Simulation summary

At the PET-OMat-S (machine-learned potential) level, the (010) surface of Pt2GeSi (Pmc21) (18.3 Å film) shows a surface energy of 1.5 J m⁻².
At the GGA-PBEsol level, the TiVO4 (1 0 0) surface (P-421m) (thickness t = 6.8 Å) shows a surface energy of 0.8 J m⁻².
At the PBE+D3(BJ) level, the (110) surface of gamma-CuI (F-43m) (6.3 Å film) shows a surface energy of 0.2 J m⁻².
At the SevenNet-l3i5 (machine-learned potential) level, the RbK5Cl6 (0 1 0) surface (C2/m) (thickness t = 13.4 Å) shows a surface energy of 0.3 J m⁻².
According to GGA-PBE, the (11-20) surface of CuZnS2 (P3m1) (7.5 Å film) has a surface energy of 0.4 J m⁻².
According to DFT-LDA, the (001) surface of Ir2Co3 (Immm) (12.9 Å film) (remark: doubtful: it includes the strain energy of another functional's geometry) has a surface energy of 3.8 J m⁻².
According to GGA-PBE, the MgMnGe (1 0 0) surface (P4/nmm) (thickness t = 7.8 Å) has a surface energy of 1.3 J m⁻².
According to GGA-PBEsol, the Zr2Ag (0 0 1) surface (I4/mmm) (thickness t = 6.0 Å) has a surface energy of 2.4 J m⁻².
At the GGA-PBE level, the epsilon-FeSi (0 0 1) surface (P213) (thickness t = 6.6 Å) (remark: doubtful: it includes the strain energy of another functional's geometry) shows a surface energy of 2.4 J m⁻².
According to GGA-PBE, the Co2FeAl (1 1 0) surface (Fm-3m) (thickness t = 8.0 Å) (remark: doubtful: it includes the strain energy of another functional's geometry) has a surface energy of 2.7 J m⁻².
At the GGA-PBE level, the (100) surface of HfTiO4 (Pmn21) (3.9 Å film) shows a surface energy of 0.4 J m⁻².
According to MEAM (force field), the CoCu2 (0001) surface (P-3m1) (thickness t = 12.7 Å) has a surface energy of 1.2 J m⁻².
According to GGA-PBEsol, the HfZrN2 (10-10) surface (R-3m) (thickness t = 5.5 Å) has a surface energy of 2.9 J m⁻².
At the GGA-PBE level, the (0001) surface of hcp Ru (P63/mmc) (8.6 Å film) shows a surface energy of 2.7 J m⁻².
At the r²SCAN level, the TiNbO4 (1 0 0) surface (Cmmm) (thickness t = 9.9 Å) shows a surface energy of 1.0 J m⁻².
According to DFT-LDA, the HgP4 (0 1 0) surface (P21/c) (thickness t = 15.6 Å) (remark: doubtful: it includes the strain energy of another functional's geometry) has a surface energy of 0.7 J m⁻².
At the PET-OMAD-S+D3(BJ) (machine-learned potential) level, the wurtzite CdS (10-10) surface (thickness t = 10.7 Å) shows a surface energy of 0.6 J m⁻².
According to BLYP, the YSc2N3 (0 0 1) surface (Cmcm) (thickness t = 11.7 Å) (remark: doubtful: it includes the strain energy of another functional's geometry) has a surface energy of 0.7 J m⁻².
According to rigid-ion Morse (force field), the MgZnO2 (0 1 0) surface (C2/m) (thickness t = 6.0 Å) has a surface energy of 2.0 J m⁻².
At the PET-OMAD-S (machine-learned potential) level, the Cd3SSeTe (0 1 0) surface (Imm2) (thickness t = 4.4 Å) shows a surface energy of 0.3 J m⁻².
At the GGA-PBE level, the (001) surface of HfTi4N5 (Immm) (7.6 Å film) shows a surface energy of 2.6 J m⁻².
According to SevenNet-0 (machine-learned potential), the In3PAs2 (1 1 0) surface (C2221) (thickness t = 11.4 Å) has a surface energy of 0.6 J m⁻².
According to r²SCAN, the Rb2PdAgF6 (1 0 0) surface (I4/mmm) (thickness t = 12.2 Å) (remark: doubtful: it includes the strain energy of another functional's geometry) has a surface energy of 0.4 J m⁻².
According to GGA-PBE, the GaAl4As5 (1 0 0) surface (Imm2) (thickness t = 6.1 Å) has a surface energy of 0.7 J m⁻².